First-principles data

platinum gallium silicide Pt6Ga8Si (R-3, rhombohedral), (0001) face, slab thickness = 10.5 Å by HSE06 (remark: doubtful: it includes the strain energy of another functional's geometry) → E_surf 1.21 J/m²
In3NSb2 (I-4m2) by r²SCAN+D3(BJ)-ATM → formation energy 0.11 eV per atom
SbSeCl (C2/m), sheet, 4 layers by HSE06+D3 → computed E_gap 1.62 eV
(010)-oriented ordered Hf0.5Ti0.5N surface (Pmmn, orthorhombic), slab thickness = 4.4 Å by PET-OMAD-S (machine-learned potential) → E_surf 1.40 J/m²
ordered In0.2Ga0.8P0.4Sb0.6 (Cm, monoclinic), lead at the gallium position (PbGa) (next to 1 P and 3 Sb), 1 of 12 replaced by HSEsol → density of electronic states g(E) within roughly 0.4 eV on either side of the Fermi level 0.104 states/eV per atom
WRu3Si2 (P4/mmm), neutral Ru vacancy (13-fold site), 24-atom cell, from the pure elements by rev-vdW-DF2 (remark: doubtful: it includes the strain energy of another functional's geometry) → formation enthalpy 2.54 eV
La5Ag2In (I4/mcm), neutral In vacancy, 32-atom cell, from the pure elements by LDA (remark: doubtful: it includes the strain energy of another functional's geometry) → formation enthalpy 2.60 eV
intermetallic Mg5AgIn4 (P4/mmm, tetragonal) by r²SCAN+SOC → formation energy -0.15 eV per atom
titanium tungsten cobalt germanide Ti2WCo3Ge3 (Amm2, orthorhombic) by GGA-PBEsol → density of electronic states g(E) within roughly 0.2 eV on either side of the Fermi level 0.747 states/eV per atom, spin polarization P close to the Fermi level -3.84 %, G_VRH 95.98 GPa, isotropic Young's modulus in the Voigt–Reuss–Hill (VRH) scheme 249.8 GPa, largest on-site spin moment 0.359 Bohr magnetons, isotropic Poisson ratio (VRH) 0.301
(001)-oriented Cu2HfSSe2 surface (C2/m, monoclinic), slab thickness = 13.3 Å by r²SCAN → computed E_gap 0.73 eV
HfTiGe (P-62m), (10-10) surface, 18.2 Å film by GGA-PBEsol → density of electronic states g(E) within roughly 0.2 eV on either side of the Fermi level 0.787 states/eV per atom
Ti2Pd9Ge (P4/mmm) by HSE06 → density of electronic states g(E) within roughly 0.4 eV on either side of the Fermi level 0.185 states/eV per atom
(110)-oriented intermetallic FeCoAl2 surface (Fm-3m, cubic), slab thickness = 6.0 Å by r²SCAN (remark: doubtful) → WF 4.71 eV
BaPtBi (P-6m2) by r²SCAN → density of electronic states g(E) within roughly 0.4 eV on either side of the Fermi level 0.640 states/eV per atom
manganese iron boride Mn2FeB2 (P4/mbm, tetragonal) by MACE-MPA-0 (machine-learned potential) (remark: without LO-TO splitting) → highest Γ-point phonon frequency 590 1/cm
W2B (I4/mcm), Pb substituting for W, 25% Pb by revTPSS → density of electronic states g(E) within roughly 0.4 eV on either side of the Fermi level 0.468 states/eV per atom
cesium iridium fluoride Cs3IrF6 (C2/m, monoclinic), neutral oxygen interstitial defect (O_i), 30 atoms per supercell by HSE06 (remark: doubtful: differences from other cells or methods may come from unequal k-meshes, smearings or other settings) → largest on-site spin moment 0.764 Bohr magnetons
YSc6GaN8 (Pmm2), neutral Y-on-Sc antisite (site 5 of 6), 32-atom cell, from the pure elements by GGA-PBEsol (remark: doubtful: the cells may differ in a second way, such as a distortion that only some of them made, so their differences needn't come from the stated change) → formation enthalpy 1.09 eV
Ca2LaYAg2Te6 (C2/m) by r²SCAN → electron band mass 0.70 m_0
Sn2AsTe (P-3m1, trigonal), chlorine at the tellurium position (ClTe) (site 2 of 2), 1 of 9 replaced by LDA → density of electronic states g(E) within roughly 0.4 eV on either side of the Fermi level 0.430 states/eV per atom
intermetallic Y4PdAg2Ga (R-3m, rhombohedral) by HSE06 (remark: doubtful: it includes the strain energy of another functional's geometry) → formation energy -0.61 eV per atom
gamma-trititanium pentoxide, rhodium at the titanium position (RhTi) (site 1 of 2), 1 of 12 replaced by PET-MAD-S 1.6 (machine-learned potential) → energy of substitution 5.42 eV
Zr2Ni3Sn2 (R3m), (11-20) surface, 6.5 Å film by r²SCAN → density of electronic states g(E) within roughly 0.2 eV on either side of the Fermi level 0.853 states/eV per atom
intermetallic ZrAu2Al (Fm-3m, cubic) by GGA-PBEsol (remark: doubtful) → density of electronic states g(E) within roughly 0.2 eV on either side of the Fermi level 0.346 states/eV per atom